[r2SCAN+rVV10] atomic O adsorbed on TiN(111), with a full layer of O in the places of the next N, coverage 1.08 per nm² (remark: an idealized termination; a bond of the surface opens): deformation energy of the surface = 2.36 eV, interaction energy of the deformed adsorbate and surface = -7.76 eV, nonlocal dispersion term of the adsorption energy = 0.06 eV, zero-point energy change on adsorption = 0.08 eV, highest harmonic wavenumber of the adsorbate = 1059 cm-1
[r2SCAN+rVV10] N2O adsorbed on α-quartz SiO2(0001) with 9.7 geminal silanols per nm², coverage 0.70 per nm², intact: deformation energy of the surface = 0.01 eV, deformation energy of the adsorbate = 0.00 eV, interaction energy of the deformed adsorbate and surface = -0.26 eV, nonlocal dispersion term of the adsorption energy = -0.12 eV, zero-point energy change on adsorption = 0.02 eV, highest harmonic wavenumber of the adsorbate = 2346 cm-1
[r2SCAN+rVV10] SnCl4(ads) on a-HfO2, OH site density 6.7 /nm², coverage 0.84 per nm², intact (remark: one small patch, and a learned potential made the glass): deformation energy of the surface = 1.56 eV, deformation energy of the adsorbate = 1.57 eV, interaction energy of the deformed adsorbate and surface = -5.37 eV, nonlocal dispersion term of the adsorption energy = -0.52 eV, zero-point energy change on adsorption = 0.03 eV, highest harmonic wavenumber of the adsorbate = 351 cm-1
[r2SCAN+rVV10] SiH3(NEt2) adsorbed on Si(100)-(2×1), with one OH and one H on each dimer, and every OH on the same side of the row, coverage 0.85 per nm², intact: deformation energy of the surface = 0.13 eV, deformation energy of the adsorbate = 0.09 eV, interaction energy of the deformed adsorbate and surface = -0.88 eV, nonlocal dispersion term of the adsorption energy = -0.34 eV
[r2SCAN+rVV10] GeMe4 adsorbed on hydroxylated α-Al2O3(0001), with 15.3 bridging OH per nm², coverage 0.73 per nm², intact: deformation energy of the surface = 0.00 eV, deformation energy of the adsorbate = 0.03 eV, interaction energy of the deformed adsorbate and surface = -0.48 eV, nonlocal dispersion term of the adsorption energy = -0.30 eV
[r2SCAN+rVV10] atomic H adsorbed on fluorinated hexagonal La2O3(0001), with 15.0 F per nm², coverage 0.83 per nm² (remark: one of several forms of this termination; the surface is metastable, as it has a lower form): deformation energy of the surface = 1.46 eV, interaction energy of the deformed adsorbate and surface = -2.24 eV, nonlocal dispersion term of the adsorption energy = -0.04 eV, zero-point energy change on adsorption = 0.32 eV, highest harmonic wavenumber of the adsorbate = 3087 cm-1
[r2SCAN+rVV10] C2H6 on clean Ir(111), coverage 0.98 per nm², intact: deformation energy of the surface = 0.00 eV, deformation energy of the adsorbate = 0.01 eV, interaction energy of the deformed adsorbate and surface = -0.36 eV, nonlocal dispersion term of the adsorption energy = -0.25 eV
[r2SCAN+rVV10] benzene adsorbed on bare monoclinic ZrO2(-111), coverage 0.75 per nm², intact: deformation energy of the surface = 0.14 eV, deformation energy of the adsorbate = 0.01 eV, interaction energy of the deformed adsorbate and surface = -1.05 eV, nonlocal dispersion term of the adsorption energy = -0.44 eV
[r2SCAN+rVV10] NH2 on a (2×1)-O overlayer at threefold hollows on W(110), θ_O = 1/2 ML, coverage 0.88 per nm², intact: deformation energy of the surface = 0.20 eV, deformation energy of the adsorbate = 0.02 eV, interaction energy of the deformed adsorbate and surface = -3.91 eV, nonlocal dispersion term of the adsorption energy = -0.19 eV, zero-point energy change on adsorption = 0.21 eV, highest harmonic wavenumber of the adsorbate = 3501 cm-1
[r2SCAN+rVV10] SiF2 on clean RuAl(110), coverage 1.00 per nm², intact: deformation energy of the surface = 0.09 eV, deformation energy of the adsorbate = 0.00 eV, interaction energy of the deformed adsorbate and surface = -3.55 eV, nonlocal dispersion term of the adsorption energy = -0.23 eV, zero-point energy change on adsorption = 0.06 eV, highest harmonic wavenumber of the adsorbate = 848 cm-1
[r2SCAN+rVV10] Pt(MeCp)Me3 adsorbed on Ge(100)-(2×1), with one H on each dimer atom, coverage 0.78 per nm², intact: deformation energy of the surface = 0.01 eV, deformation energy of the adsorbate = 0.02 eV, interaction energy of the deformed adsorbate and surface = -0.56 eV, nonlocal dispersion term of the adsorption energy = -0.46 eV
[r2SCAN+rVV10] H2S on clean Cu(110), coverage 0.93 per nm², intact: deformation energy of the surface = 0.03 eV, deformation energy of the adsorbate = 0.00 eV, interaction energy of the deformed adsorbate and surface = -0.80 eV, nonlocal dispersion term of the adsorption energy = -0.18 eV, zero-point energy change on adsorption = 0.06 eV, highest harmonic wavenumber of the adsorbate = 2629 cm-1
[r2SCAN+rVV10] acetylacetone (enol) adsorbed on β-Si3N4(0001) with 6.0 F and 6.0 NH per nm², coverage 0.67 per nm², intact: deformation energy of the surface = 0.03 eV, deformation energy of the adsorbate = 0.03 eV, interaction energy of the deformed adsorbate and surface = -0.68 eV, nonlocal dispersion term of the adsorption energy = -0.33 eV
[r2SCAN+rVV10] CHF3 on a distorted clean cubic TaN(100) surface, coverage 0.65 per nm², intact (remark: the thin slab distorts; the surface is metastable, as it has a lower form): deformation energy of the surface = 0.02 eV, deformation energy of the adsorbate = 0.04 eV, interaction energy of the deformed adsorbate and surface = -0.51 eV, nonlocal dispersion term of the adsorption energy = -0.21 eV, zero-point energy change on adsorption = 0.02 eV, highest harmonic wavenumber of the adsorbate = 3137 cm-1
[r2SCAN+rVV10] O3 on clean Co(0001), coverage 1.19 per nm², intact (remark: at best metastable, as a reacted form is lower in r2SCAN+rVV10): deformation energy of the surface = 0.28 eV, deformation energy of the adsorbate = 0.77 eV, interaction energy of the deformed adsorbate and surface = -4.20 eV, nonlocal dispersion term of the adsorption energy = -0.21 eV, zero-point energy change on adsorption = 0.01 eV, highest harmonic wavenumber of the adsorbate = 855 cm-1
[r2SCAN+rVV10] acetic acid adsorbed on bare α-MoO3(010), coverage 0.77 per nm², intact: deformation energy of the surface = 0.08 eV, deformation energy of the adsorbate = 0.03 eV, interaction energy of the deformed adsorbate and surface = -0.67 eV, nonlocal dispersion term of the adsorption energy = -0.24 eV